| Formula | Symmetry | Theory | Result |
|---|---|---|---|
| Ba6V4SeS15 | R3m | r2SCAN meta-GGA | crystallographic density D$_x$ 3.83 g/cm³; formation energy ΔE$_{cp}$ relative to the most competing phases 2 meV/atom; cohesive energy 4.68 eV per atom |
| Mg$_2$AgB$_3$ | P$\bar{3}$m1, #164 | r2SCAN meta-GGA | crystallographic density D$_x$ 4.46 g/cm³; formation energy ΔE$_{cp}$ relative to the most competing phases 40 meV/atom; cohesive energy 4.29 eV per atom; D(E$_F$) 0.22 per eV per atom |
| BiCu$_7$O$_{12}$ | Im$\bar{3}$, #204 | r²SCAN+U | crystallographic density D$_x$ 7.27 g/cm³; formation energy ΔE$_{cp}$ relative to the most competing phases 115 meV/atom |
| Rb2ZnGeTe4 | C2/c | r²SCAN+rVV10 | crystallographic density D$_x$ 4.62 g/cm³; formation energy ΔE$_{cp}$ relative to the most competing phases 14 meV/atom; cohesive energy 2.89 eV per atom |
| Ca3InO | Pm-3m | r2SCAN meta-GGA | crystallographic density D$_x$ 3.63 g/cm³; formation energy ΔE$_{cp}$ relative to the most competing phases -2 meV/atom; cohesive energy 3.87 eV per atom; D(E$_F$) 0.62 per eV per atom |
| MgVO$_3$ | R3c, #161 | r2SCAN meta-GGA | crystallographic density D$_x$ 4.16 g/cm³; cohesive energy 5.74 eV per atom |
| antiperovskite Sc$_3$InB | Pm$\bar{3}$m, #221 | r2SCAN meta-GGA | crystallographic density D$_x$ 4.22 g/cm³; formation energy ΔE$_{cp}$ relative to the most competing phases 83 meV/atom; cohesive energy 4.62 eV per atom; D(E$_F$) 0.83 per eV per atom |
| Hf$_2$As$_3$ | P4/nmm, #129 | r2SCAN meta-GGA | crystallographic density D$_x$ 9.77 g/cm³; formation energy ΔE$_{cp}$ relative to the most competing phases 38 meV/atom; cohesive energy 5.19 eV per atom; D(E$_F$) 0.23 per eV per atom |